Calculated properties

compound; space group; method; result
InGa2Sb2P; Cmc2_1; r²SCAN; average distance d_avg from Sb to the 4 nearest atoms 2.702 angstrom
InGaPAs; P3m1; r²SCAN; average volume per atom 24.3 Å³ per atom